Calculations on Ti2PbBaO6 in P4/mmm with GGA-PBE yield a theoretical smallest direct gap of 1.617 eV.